{"formula": "InGaZnO4 (amorphous, quench rate = 270 K/ps)", "case": "O atom (bonded to 1 In, 1 Ga and 1 Zn; 3.11 Å from the defect) at interstitial H (charge -1; as H on metal; nearest metals Ga at 1.6 Å, Ga at 2.0 Å, In at 2.6 Å, Zn at 3.5 Å and Zn at 3.5 Å)", "xc": "LAK on r2SCAN geometries", "remark": "such values missed their lab check; a learned potential made the glass; usually not the lowest form at this charge", "¹⁷O quadrupole coupling C_Q (eQV_zz/h) [MHz]": 4.31}
{"formula": "Ga2O3 with an amorphous structure", "case": "O atom (bonded to 4 Ga at 1.87 to 2.24 Å), defect-free quenched configuration #2", "xc": "r2SCAN with semicore states", "remark": "such values missed their lab check; a learned potential made the glass", "¹⁷O quadrupole coupling C_Q (eQV_zz/h) [MHz]": 2.89}
{"formula": "amorphous In-Zn-O with In:Zn = 1:2", "case": "O atom (bonded to 1 In and 3 Zn; 3.02 Å from the defect) at interstitial H (charge -1; as H on metal; nearest metals Zn at 1.6 Å, Zn at 1.8 Å, Zn at 2.3 Å, Zn at 3.1 Å and In at 3.3 Å)", "xc": "r2SCAN", "remark": "such values missed their lab check; a learned potential made the glass; usually not the lowest form at this charge; includes a lasting rearrangement of the glass", "¹⁷O quadrupole coupling C_Q (eQV_zz/h) [MHz]": -1.54, "electric field gradient asymmetry parameter": 0.63}
{"formula": "amorphous indium gallium zinc oxide with an atomic ratio of In:Ga:Zn = 1:1:2", "case": "O atom (of a hydroxyl; neighbours Ga at 1.85 Å (which has 4 O), In at 2.16 Å (5 O); H at 0.990 Å; 0.99 Å from the defect) at interstitial H (charge +1; as a hydroxyl; nearest metals Ga at 2.4 Å, Ga at 2.6 Å, In at 2.8 Å, Zn at 3.1 Å and In at 3.3 Å)", "xc": "HSE06 on r2SCAN geometries", "remark": "such values missed their lab check; a learned potential made the glass", "¹⁷O quadrupole coupling C_Q (eQV_zz/h) [MHz]": 7.83, "electric field gradient asymmetry parameter": 0.54}
{"formula": "amorphous indium gallium zinc oxide with an atomic ratio of In:Ga:Zn = 3:1:1", "case": "O atom (bonded to 3 In; 3.39 Å from the defect) at an O vacancy (charge +2; the missing O was bonded to 3 In; nearest metals In at 2.1 Å, In at 2.2 Å, In at 2.3 Å, In at 3.2 Å and In at 3.3 Å)", "xc": "HSE06 on r2SCAN geometries", "remark": "such values missed their lab check; a learned potential made the glass", "¹⁷O quadrupole coupling C_Q (eQV_zz/h) [MHz]": 6.01}
{"formula": "amorphous indium gallium zinc oxide with an atomic ratio of In:Ga:Zn = 3:2:1", "case": "O atom (bonded to 4 In; 2.90 Å from the defect) at an O vacancy holding two H (charge +2; as one H on metal and a hydroxyl; the missing O was bonded to 2 In, 1 Ga and 1 Zn; nearest metals Ga at 1.9 Å, Zn at 2.4 Å, In at 2.7 Å, In at 3.0 Å and In at 3.7 Å)", "xc": "r2SCAN", "remark": "such values missed their lab check; a learned potential made the glass; the sign means little, as η is near 1", "¹⁷O quadrupole coupling C_Q (eQV_zz/h) [MHz]": 2.58, "electric field gradient asymmetry parameter": 0.94}
{"formula": "amorphous In2O3", "case": "O atom (bonded to 4 In at 2.15 to 2.24 Å) (the higher in coupling of 2 such), defect-free, quenched sample 3", "xc": "r2SCAN", "remark": "such values missed their lab check; a learned potential made the glass", "¹⁷O quadrupole coupling C_Q (eQV_zz/h) [MHz]": -2.14, "electric field gradient asymmetry parameter": 0.55}
{"formula": "amorphous In-Ga oxide (In:Ga = 3:1)", "case": "O atom (bonded to 3 In and 1 Ga at 1.91 to 2.20 Å), defect-free, quenched sample 3", "xc": "LAK on r2SCAN geometries", "remark": "such values missed their lab check; a learned potential made the glass; the sign means little, as η is near 1", "¹⁷O quadrupole coupling C_Q (eQV_zz/h) [MHz]": 2.26}